Computed values

Substitutional Au (Ta site) at the mixed-character 1/2⟨111⟩ dislocation with 71° between line and Burgers vector in Ta (Im-3m, no. 229) (Burgers vector b = 1/2⟨111⟩, ξ = ⟨111⟩, glide on (110), linear defect density of 1 per 8.5 Å) was studied in DFT (PBEsol), where its Au nearest-neighbour distance in bulk equals 2.86 Å and its Löwdin partial charge of Au in bulk material equals 0.71 e.